DFT results

Compound & Case & Method & av. Sn–Cl bond distance [Å] & Mean Sn–O(aqua) distance [Å] & Number of H-bonds donated to outer-shell waters & Hydrogen-bond number N$_{HB}$ (donor: outer waters, acceptor: solute) \\
\hline
aqueous [SnCl(H$_{2}$O)$_{5}$]³⁺ ion & singlet with an octahedral ligand arrangement & B3LYP-D4/C-PCM with 12 explicit outer waters & 2.373 & 2.106 & 9 & 1 \\